Simulation summary

formula	space group	case	functional	remark	result	experimental value
MgAgF4	P21/c	(001) surface, 13.5 Å film	HSE12	-	vacuum work function 7.53 eV	-
ordered In$_{0.5}$Ga$_{0.5}$P$_{0.25}$Sb$_{0.75}$	Amm2	-	PBEsol	-	Voigt–Reuss–Hill shear modulus 24.97 GPa; E$_{VRH}$ 64.37 GPa; polycrystalline Poisson's ratio ν (Hill average) 0.289; empirical-model Hv 3.770 GPa; longitudinal sound velocity v$_{l}$ (polycrystalline) 3.930 km s⁻¹; polycrystalline shear wave velocity 2.142 km s⁻¹	-
Hf2 Mn1 Rh1	P4/mmm	substitutional Cr on the Mn site, 1/8 substitution	r2SCAN+rVV10	-	density of states within about 0.4 eV of the Fermi energy 0.401 states/eV per atom; spin polarization ratio near the Fermi energy -24.05 %; total magnetization of the cell 1.402 μB; highest spin moment of any atom 1.795 μB	-
Cd7 Ga1 Mg1	Fmm2	-	r²SCAN	-	density of states within about 0.4 eV of the Fermi energy 0.331 states/eV per atom; frequency of the highest optical mode at Γ in the computed cell 190.8 1/cm; energy relative to the composition-weighted average of MgCd$_{8}$ and MgGa$_{8}$ in their I4/mmm forms 10.81 meV atom⁻¹	-
Ag1 In1 S3 Ti1	Cmcm	-	PBEsol	-	compression modulus 61 GPa	-
Al2 Ge1 La8	C2/m	-	rMS-RPBEl	doubtful: it includes the strain energy of another functional's geometry	formation energy from the elements -0.30 eV/atom	-
SrScAu2Zn2	C2/m	-	PBEsol	-	compression modulus 69 GPa	-
Ag2 Co5 Cu1 Ni4	Cm	-	PBEsol	doubtful: the cells may differ in a second way, such as a distortion that only some of them made, so their differences needn't come from the stated change	energy relative to the composition-weighted average of Co$_{5}$Ni$_{4}$Cu$_{3}$ and Co$_{5}$Ni$_{4}$Ag$_{3}$ in their Cm forms 32.83 meV atom⁻¹	-
Mg1 S1 Se2 Zn2	I-4m2	(100) slab, t$_{film}$ = 7.9 Å	HSE06	-	average distance from each atom to its closest neighbor 2.388 Å; film thickness measured between the outermost atomic centers 6.511 Å; shortest nearest-neighbor distance 2.297 Å	-
ordered Mg$_{0.5}$Zn$_{0.25}$Hg$_{0.25}$Se	Cm	-	LDA	doubtful: it includes the strain energy of another functional's geometry	formation energy from the elements -0.80 eV/atom	-
Ag3 As8 Ba4 Cu4 Li1	I-42m	-	PBEsol	-	polycrystalline shear wave velocity 2.324 km s⁻¹; θ$_{D}$ from the mean sound velocity 281.7 K	-
Co3 Fe2 Ni4	C2/m	substitutional Mn on the Ni site (next to 5 Co, 2 Fe and 5 Ni), 1/16 substitution	PBEsol	-	a 10.60 Å; unit cell dimension b 3.446 Å; unit cell dimension c 5.518 Å; average distance from the impurity site to the 12 nearest atoms 2.484 Å; volume change per atom 0.426 %	-
Ta2TiSi3C6	P3m1	neutral Si-on-Ta antisite (site 2 of 2), 36-atom cell	PBEsol+DMFT	-	largest persistent d-electron local moment in the paramagnet 0.087 μB; largest instantaneous d-shell magnetic moment 1.465 μB	-
Nb5WC2N4	P3m1	B substituting for N (site 4 of 4), 1 in 16	PET-OMAD-S (machine-learned potential)	-	substitutional energy 3.24 eV	-
aluminum nitride	-	-	AK13	-	calculated largest gap near E$_{F}$ 5.438 eV; calculated electronic gap between occupied and empty levels 5.438 eV	band gap 6.2 eV (2H, 300 K)
Sc2GeSe	R-3m	neutral Ge vacancy, 28-atom cell, from the pure elements	LDA	doubtful: it includes the strain energy of another functional's geometry	E$_{f}$ 2.24 eV	-